DFT results

At the r²SCAN level, a (100) film of Mg4ZnO5 (about 13 Å thick ({211} on the underlying cubic axes)) shows a CBM depth below vacuum of 3.87 eV.

According to PBE+D3(BJ), a sheet of W3S4Se2 (Cm) (3-layer stack) (remark: doubtful) has a CBM depth below vacuum of 3.40 eV.

At the GGA-PBEsol level, a sheet of SnPbGe6S3Se5 (remark: doubtful) shows a CBM depth below vacuum of 3.76 eV.

According to GGA-PBE, a (010)-oriented Ga2AlP2As surface (Cm) (film thickness 7.8 Å) has a CBM depth below vacuum of 4.18 eV.

According to GGA-PBE, a neutral S vacancy in a sheet of Sb2SSeTe (35-atom cell) (remark: doubtful) has a CBM depth below vacuum of 4.66 eV.

According to PBE+D3(BJ), a (010)-oriented MgCd3O4 surface (Amm2) (film thickness 8.7 Å) has a CBM depth below vacuum of 5.27 eV.

At the DFT-LDA level, a (10-10)-oriented 2H-SiC surface (P63mc) (hydrogen-terminated film, 13.3 Å thick) shows a CBM depth below vacuum of 2.66 eV.

At the revPBE+D3(BJ) level, a sheet of BiSbSeTe2 (R3m) (1 layer) (remark: doubtful) shows a CBM depth below vacuum of 4.18 eV.